{"formula": "L21 FeRu2Si", "xc": "DFT (PBEsol)", "electron phonon coupling lambda (carriers by spin, minority)": 0.13, "transport electron phonon coupling (carriers by spin, minority)": 0.14}